Calculated properties

## AlSb, -3.6% (001) biaxial strain
PET-MAD-S 1.6 (machine-learned potential) results
energy relative to the unstrained cell: 18.79 meV/atom
mean in-plane stress, positive in tension: -2.978 GPa

## ZnS (space group R3m, no. 160), +1.5% (0001) biaxial strain
DFT-LDA results
energy relative to the unstrained cell: 4.399 meV/atom
mean in-plane stress, positive in tension: 2.468 GPa

## LaHS2 (space group P2_1/m, no. 11), -3% strain applied along the [100] axis
r2SCAN meta-GGA results
energy relative to the unstrained cell: 4.029 meV/atom
uniaxial stress, positive in tension: -1.873 GPa

## CsIF6 (space group R-3, no. 148), -1% (10-10) biaxial strain
DFT-LDA results
energy relative to the unstrained cell: 0.578 meV/atom
mean in-plane stress, positive in tension: -0.578 GPa